Computed values

formula	space group	system	method	remark	result
Mn2CoAl	F-43m	W substituting for Co, 1 in 8	r2SCAN+rVV10	doubtful	net spin magnetization integrated over the cell 61 μB; maximum site-projected spin moment 3.649 μB
barium lanthanum zinc sulfide (BaLa₂ZnS₅)	I4/mcm, #140	hafnium substitutional on lanthanum, on 1 of 8 sublattice sites	vdW-DF2	doubtful: the moment doesn't fit the electron count, so bands are partly filled on this k-mesh	net spin magnetization integrated over the cell 0.766 μB; maximum site-projected spin moment 0.282 μB
scandium iridium bismuth oxide (Sc₂IrBiO₈)	Cmmm, #65	neutral fluorine interstitial defect, calculated in a cell of 24 atoms	r²SCAN	not the ground state	net spin magnetization integrated over the cell 3 μB; maximum site-projected spin moment 0.704 μB
gallium(III) sulfide	Cm, #8	germanium substitutional on gallium (site 4 of 4), on 1 of 12 sublattice sites	GGA-PBEsol	doubtful: the cell isn't fully relaxed	net spin magnetization integrated over the cell 0.764 μB; maximum site-projected spin moment 0.139 μB
Cs2SeS2	Cmc21	As substituting for S, 1 in 12	r2SCAN+D3(BJ)	-	net spin magnetization integrated over the cell 1 μB; maximum site-projected spin moment 0.300 μB
Li-Ta-Co-Ga compound LiTaCoGa	F4̄3m, #216	molybdenum substitutional on tantalum, on 1 of 8 sublattice sites	r²SCAN	-	net spin magnetization integrated over the cell 1 μB; maximum site-projected spin moment 0.578 μB
ilmenite-type zinc metagermanate	-	iron substitutional on zinc, on 1 of 8 sublattice sites	r²SCAN	doubtful: the run may have ended in a false, metastable or unconverged electronic or spin state	net spin magnetization integrated over the cell 4.074 μB
rhombohedral graphite (C)	R-3m	Cl substituting for C, 1 in 50	r²SCAN	doubtful: the moment doesn't fit the electron count, so bands are partly filled on this k-mesh	net spin magnetization integrated over the cell 0.556 μB; maximum site-projected spin moment 0.046 μB